First-principles data

Q: What does HSE06 give for a Si atom (bonded to 2 Si at 2.31 to 2.33 Å and 1 Ge at 2.35 Å; 0.0 Å from the defect's centre; 1.0 Å into the Si0.5Ge0.5 from the interface) at a Si dangling bond (backed by two Si and one Ge, a model of the Pb1 centre) (charge 0; spin moment 1 μB; 1.0 Å into the Si0.5Ge0.5 from the interface) in a stack of SiO2 on Si0.5Ge0.5(001) strained to Si (remark: one small model of the interface; the alloy is an ordered stand-in)?
A: The ground-state intrinsic atomic orbital charge q_IAO of Si is -0.09 e.

Task: estimate the HSE06 result for an O vacancy close to the o-Hf0.5Zr0.5O2(100)/a-Al2O3 heterointerface (0.8 Å into the orthorhombic Hf0.5Zr0.5O2 from interface 1, total charge +1, reaction: H in the O vacancy → the vacancy + H on a nearby anion) (remark: one path at one site in one model; a higher saddle may be missing; the products have a lower arrangement; not checked against measurements).
Answer: reverse energy barrier 0.56 eV